{"compound": "Ta(CH3OH)(CH3O)2N on N-terminated ε-TaN(10-11)", "method": "rev-vdW-DF2", "Ta-N bond length within the adsorbate [Å]": 2.01}